DFT results

MgPb₄S₂Se₃ [Cm], Sb_Pb (site 4 of 4), 1 in every 12 substituted by r²SCAN → substitution energy 1.8 eV
Mg₂Pt₉Ag [P4/mmm], In_Mg, 1 in every 8 substituted by PBEsol → density of states within about 0.4 eV of the Fermi level 0.762 states/eV per atom
(110) MoCu surface [P4/mmm], 5.4 Å thick film by HISS (remark: doubtful: it includes the strain energy of another functional's geometry) → surface energy 2.8 J/m²
Sr2Zn3Ga4Ge [P-4m2] by HSE06 → density of states within about 0.4 eV of the Fermi level 0.283 states/eV per atom
Sc₅Si₂Te [Fmmm], Te_Sc (q = 0) (9-fold site), 32-atom simulation cell, with respect to the elemental phases by PET-MAD-S 1.6 (machine-learned potential) → formation energy 0.9 eV
(001) Bi₂SSe₂ surface [Pnma], 11.5 Å thick film by HISS → ionization energy 6.2 eV
CaRu₄Sn₆ [I-42m], Ga_Sn (site 1 of 2), 1 in every 18 substituted by r²SCAN → lattice constant a 6.853 Å, lattice constant c 9.857 Å, mean distance from the doped site to its 4 nearest neighbours 2.636 Å, change in volume per atom -0.849 %
(11-20) Co₄PtNi₃ surface [R3m], 6.3 Å thick film by PBEsol → magnetic moment 1.2 μB per atom
Ti₆InGaSe [F-43m] by vdW-DF-cx (remark: doubtful: it includes the strain energy of another functional's geometry) → formation energy -0.3 eV per atom
Fr₂AsCl₅ [I4mm], V_Cl (q = 0) (site 2 of 2), 32-atom simulation cell, with respect to the elemental phases by PBEsol → formation energy 2.6 eV
MgRuO3 [P6322] by PBEsol+DMFT → largest lasting moment of a d shell in the paramagnet 0.836 μB, largest instantaneous moment of a d shell 1.667 μB, mass enhancement of the quasiparticles 2.033
Ta3NbIr2Al6 [P3m1] by PBEsol → density of states within about 0.4 eV of the Fermi level 0.525 states/eV per atom, energy of mixing from Ta2IrAl3 and Nb2IrAl3 in the P63/mmc structure 0.835 meV/atom